DFT results

| Formula | Theory | Remark | Reaction threshold energy from thermochemistry at 0 K [eV] |
|---|---|---|---|
| gas-phase ion-pair formation e⁻ + YMe2 → YMe⁺ + CH3⁻ + e⁻ | ωB97M-V//ωB97X-D3(BJ) | not checked against measurements | 8.45 |
| gas-phase dissociative ionization e⁻ + Si(NMe2)3(OMe) → Si(NMe2)2(OMe)⁺ + NMe2 + 2 e⁻ | PBE0-D3(BJ)//ωB97X-D3(BJ) | not checked against measurements | 9.44 |